Computed values

PET-OMAD-S (machine-learned potential) gives ordered GaP0.5Sb0.5 (space group P3m1) (on the lattice of In2PSb) an elastic constant C44 of 23.64 GPa, a Poisson's ratio (Hill average) of 0.055, a longitudinal speed of sound in a polycrystal of 3.570 km/s, a transverse speed of sound in a polycrystal of 2.450 km/s and an elastic Debye temperature of 256.3 K.
PET-OMAD-S (machine-learned potential) gives BiLi3 (space group P63/mmc) an elastic constant C44 of 11.69 GPa, a Poisson's ratio (Hill average) of 0.183, a longitudinal speed of sound in a polycrystal of 3.271 km/s, a transverse speed of sound in a polycrystal of 2.038 km/s and an elastic Debye temperature of 243.9 K.
PET-OMAD-S (machine-learned potential) gives ordered In0.75Ga0.25P0.5As0.5 (space group R3m) an elastic constant C44 of 25.30 GPa, a Poisson's ratio (Hill average) of 0.295, a Vickers hardness (empirical estimate) of 4.350 GPa, a longitudinal speed of sound in a polycrystal of 4.405 km/s, a transverse speed of sound in a polycrystal of 2.375 km/s and an elastic Debye temperature of 268.4 K.
rigid-ion Morse (force field) gives O3ZnZr (space group R3c) an elastic constant C44 of 111.5 GPa, a Poisson's ratio (Hill average) of 0.268, a longitudinal speed of sound in a polycrystal of 7.282 km/s, a transverse speed of sound in a polycrystal of 4.098 km/s and an elastic Debye temperature of 600.7 K.
PET-OMat-S (machine-learned potential) predicts that C2NiO6Zn (space group R-3) has an elastic constant C44 of 44.06 GPa, a Poisson's ratio (Hill average) of 0.286, a longitudinal speed of sound in a polycrystal of 6.899 km/s, a transverse speed of sound in a polycrystal of 3.776 km/s and an elastic Debye temperature of 590.5 K.
PET-OMat-S+D3(BJ) (machine-learned potential) gives ordered Ge1.5Si1.5N4 (space group R3) an elastic constant C44 of 107.3 GPa.
PET-OMat-S (machine-learned potential) gives KIn2CSb (space group P4mm) an elastic constant C44 of 8.00 GPa and a Poisson's ratio (Hill average) of 0.320.
MEAM (force field) predicts that Fe2MnNi (space group P3m1) has an elastic constant C44 of 43.74 GPa, a Poisson's ratio (Hill average) of 0.355, a longitudinal speed of sound in a polycrystal of 5.470 km/s, a transverse speed of sound in a polycrystal of 2.591 km/s and an elastic Debye temperature of 381.9 K.
MACE-MPA-0 (machine-learned potential) predicts that AuCu3O2 (space group R-3m) has an elastic constant C44 of 2.01 GPa, a Poisson's ratio (Hill average) of 0.475, a longitudinal speed of sound in a polycrystal of 3.414 km/s, a transverse speed of sound in a polycrystal of 0.747 km/s and an elastic Debye temperature of 104.8 K.
PET-OMat-S (machine-learned potential) gives Al2AgCu (space group P-6m2) an elastic constant C44 of 41.57 GPa, a Poisson's ratio (Hill average) of 0.349, a longitudinal speed of sound in a polycrystal of 4.910 km/s, a transverse speed of sound in a polycrystal of 2.367 km/s and an elastic Debye temperature of 319.5 K.
r²SCAN gives MgAg2Cd (space group Fm-3m) an elastic constant C44 of 55.29 GPa and a Poisson's ratio (Hill average) of 0.361.
PET-OMat-S+D3(BJ) (machine-learned potential) gives Mo2O11TaV (space group R3m) an elastic constant C44 of 25.48 GPa and a Poisson's ratio (Hill average) of 0.296.
r²SCAN predicts that Ni2AgGe (space group Fm-3m) has an elastic constant C44 of 12.75 GPa, a Poisson's ratio (Hill average) of 0.472, a longitudinal speed of sound in a polycrystal of 4.347 km/s, a transverse speed of sound in a polycrystal of 1.004 km/s and an elastic Debye temperature of 145.6 K.
GFN1-xTB (tight binding) predicts that ordered Ge0.25Si0.75 (space group P3m1) has an elastic constant C44 of 32.02 GPa.
EAM (force field) gives AgCo10Ni (space group P3m1) an elastic constant C44 of 54.28 GPa, a Poisson's ratio (Hill average) of 0.345, a longitudinal speed of sound in a polycrystal of 5.245 km/s, a transverse speed of sound in a polycrystal of 2.550 km/s and an elastic Debye temperature of 375.9 K.
PBEsol gives ordered In0.5Ga0.25Al0.25O (space group P-3m1) (remark: doubtful) an elastic constant C44 of 51.54 GPa, a Poisson's ratio (Hill average) of 0.261, a longitudinal speed of sound in a polycrystal of 6.284 km/s, a transverse speed of sound in a polycrystal of 3.576 km/s and an elastic Debye temperature of 514.4 K.
PET-OMat-S (machine-learned potential) gives NbCr4MoC6 (space group P-6m2) an elastic constant C44 of 245.6 GPa.
MACE-MPA-0 (machine-learned potential) predicts that Hg2S3Zn (space group P3m1) (on the lattice of Cd2ZnS3) has an elastic constant C44 of 14.43 GPa, a Poisson's ratio (Hill average) of 0.368, a longitudinal speed of sound in a polycrystal of 3.549 km/s, a transverse speed of sound in a polycrystal of 1.621 km/s and an elastic Debye temperature of 188.0 K.
PET-OMat-S (machine-learned potential) gives AlIn4N3P2 (space group R3m) an elastic constant C44 of 33.54 GPa, a Poisson's ratio (Hill average) of 0.338, a Vickers hardness (empirical estimate) of 4.810 GPa, a longitudinal speed of sound in a polycrystal of 4.961 km/s, a transverse speed of sound in a polycrystal of 2.455 km/s and an elastic Debye temperature of 310.0 K.
MACE-MPA-0 (machine-learned potential) gives InCuGa2O4 (space group P-6m2) an elastic constant C44 of 31.12 GPa, a Poisson's ratio (Hill average) of 0.309, a longitudinal speed of sound in a polycrystal of 5.604 km/s, a transverse speed of sound in a polycrystal of 2.948 km/s and an elastic Debye temperature of 423.7 K.
CHGNet 0.3.0 (machine-learned potential) predicts that MoO9W2 (space group P-3m1) has an elastic constant C44 of 149.1 GPa, a Poisson's ratio (Hill average) of 0.298, a longitudinal speed of sound in a polycrystal of 7.255 km/s, a transverse speed of sound in a polycrystal of 3.888 km/s and an elastic Debye temperature of 531.9 K.
SevenNet-l3i5 (machine-learned potential) predicts that AlInSe3 (space group R32) has an elastic constant C44 of 13.20 GPa, a Poisson's ratio (Hill average) of 0.372, a longitudinal speed of sound in a polycrystal of 4.108 km/s, a transverse speed of sound in a polycrystal of 1.855 km/s and an elastic Debye temperature of 216.3 K.
MACE-MPA-0 (machine-learned potential) gives CuFe5Se6 (space group R-3) an elastic constant C44 of 27.72 GPa, a Poisson's ratio (Hill average) of 0.272, a longitudinal speed of sound in a polycrystal of 3.686 km/s, a transverse speed of sound in a polycrystal of 2.064 km/s and an elastic Debye temperature of 270.4 K.
PET-OMat-S (machine-learned potential) gives Sc3In2N5 (space group R-3m) an elastic constant C44 of 83.36 GPa.